According to HSE06 ΔSCF on r2SCAN+rVV10 geometries, a surface Al atom (bonded to 5 O; 1.5 Å below the adsorbate-free surface's top heavy atom) beside intact adsorbed MoF6 on bare α-Al2O3(0001) (coverage 0.73 per nm²) (remark: its lab check passed, but had no case like this; partly dissociated, with a bond stretched by over 18%; its calibration, in a metal, may not carry over; at best metastable, as a reacted form is lower; a bond of the surface opens) has an Al 2p3/2 binding energy (referenced to the vacuum level of the adsorbate-free surface, calibrated to one measured line) of 78.82 eV.